{"compound": "Al₂MoW(110) surface", "space_group": "P4mm", "system": "9.1 Å thick layer", "method": "HSE03+SOC", "remark": "doubtful: it includes the strain energy of another functional's geometry", "E_surf [J m-2]": 2.07}
{"compound": "Al₄GaP₄As(010) surface", "space_group": "Cm", "system": "7.8 Å thick layer", "method": "LAK", "calculated VBM–CBM gap [eV]": 1.94}